ScGaO3 in R3c, with the lattice vectors of InGaO3
functional: PBEsol
mean nearest-neighbour distance: 1.984 Å
avg. NN distance at the Sc site (6 neighbors): 2.133 Å

WCrB8 in C2/m, +3.6% biaxial strain in the (001) plane, other dimensions held
functional: PBE
mean nearest-neighbour distance: 1.880 Å
smallest first-neighbour distance of boron: 1.790 Å
longest B bond length in the first coordination shell: 2.361 Å

YPb3 in Pm-3m, with the lattice vectors of CaPb3
functional: PBEsol
mean nearest-neighbour distance: 3.441 Å
avg. NN distance at the Y site (12 neighbors): 3.441 Å

V2W3N5 in P-6m2, under uniaxial strain of +2.4% in the [0001] direction, other dimensions fixed
functional: PBE
mean nearest-neighbour distance: 2.158 Å
smallest first-neighbour distance of vanadium: 2.110 Å
longest V bond length in the first coordination shell: 2.136 Å